Simulation summary

At the r2SCAN level, molecular O2 at an interstitial site in a-InGaZnO4 with a reduced density of 5.53 g/cm³ (charge -2, as a peroxide ion, with O bonded to Zn at 1.97 Å, Zn at 2.08 Å, and O bonded to In at 2.13 Å, Zn at 2.15 Å) (remark: a learned potential made the glass) shows an O–O bond length of 1.490 Å, a highest harmonic vibrational frequency of the defect atoms (host fixed) of 834 cm⁻¹ and a mean q_Bader of that O of -0.69 e. At the transition-state theory on r²SCAN+rVV10 level, the reaction [C5H4N]* + Ru(tmm)(CO)3 → [C5H4N]Ru(tmm)(CO)2* + CO (Ru(tmm)(CO)3 = tricarbonyl(trimethylenemethane)ruthenium) at a full inhibitor layer of pyridine (bound by pyridine → C5H4N* + ½ H2; 4.7 per nm²) on clean W(110) surface (1.48 nm² supercell, gas pressure 10 Pa) (remark: not checked against measurements; from a constrained structure, not a true saddle; other bonds change too; with estimated vibrations) shows a log10(A / s⁻¹) for the reaction from the adsorbed state at 250 °C of 10.4 and a log10 of the rate constant from the adsorbed state in s⁻¹ at 250 °C of -16.2.